formula & symmetry & system & measured & method & remark & result \\
\hline
Mg2Zn3O5 & Cm & -1.5% biaxial strain in the (001) plane & - & DFT (r2SCAN) & doubtful & directionally averaged hole effective mass (harmonic mean) 0.845 m0 \\
WMoO6 & Pm & - & - & DFT (LDA) & doubtful & directionally averaged hole effective mass (harmonic mean) 1.701 m0 \\
Mg3Zn4O7 & Imm2 & +0.75% shear strain between [010] and [100] & - & DFT (PBEsol) & - & directionally averaged hole effective mass (harmonic mean) 1.168 m0; strain-induced change in total energy 0.042 meV atom⁻¹; shear component of the stress tensor 0.144 GPa \\
orthorhombic Al2YLaO6 & Imm2 & - & - & DFT (PBE) & doubtful & directionally averaged hole effective mass (harmonic mean) 1.049 m0 \\
rhombohedral ZrIn2PbO6 & R32 & - & - & mBJ & - & directionally averaged hole effective mass (harmonic mean) 2.436 m0 \\
24R-silicon carbide & - & +1% (0001) biaxial strain, out-of-plane dimension fixed & unstrained SiC (6H, P63mc): hole mass = 1 m_e & DFT (PBEsol) & - & directionally averaged hole effective mass (harmonic mean) 0.611 m0; strain-induced change in total energy 3.780 meV atom⁻¹; ⟨σ_∥⟩ (tension positive) 5.807 GPa \\
monoclinic AlCuSi2O6 & C2/c & - & - & DFT (PBEsol) & - & directionally averaged hole effective mass (harmonic mean) 4.410 m0 \\
monoclinic Si5GeN8 & Cc & strained +2.25% in shear between [001] and [010] & - & DFT (PBEsol) & doubtful & directionally averaged hole effective mass (harmonic mean) 1.368 m0 \\
titanium dioxide-B & - & - & TiO2 (anatase, I41/amd): hole mass = 0.8 m_e & DFT (PBEsol) & doubtful & directionally averaged hole effective mass (harmonic mean) 4.000 m0 \\
monoclinic Ge2SiN4 & Pm & - & - & DFT (PBE) & - & directionally averaged hole effective mass (harmonic mean) 1.495 m0 \\
RbAgCl2 & P4/mmm & - & - & DFT (PBE) & doubtful & directionally averaged hole effective mass (harmonic mean) 0.926 m0 \\
monoclinic HZO & Pc & - & - & RPBE & doubtful & directionally averaged hole effective mass (harmonic mean) 2.662 m0 \\